According to r²SCAN, LiCu(SO4)F in C2/c has an electron effective mass m<sub>e</sub>* along the b direction of 12 m_e.